DFT results

Formula	Symmetry	System	Functional	Distance of the fluorine atom from its nominal lattice position [Å]
cubic Mo (molybdenum)	#229	C-F pair, with C interstitial and F substituting off-center for Mo,, supercell: 108 sites, separation: 2.62 Å, shared host neighbors: none, Mo neighbors: 5 for C, 4 for F	r²SCAN	1.10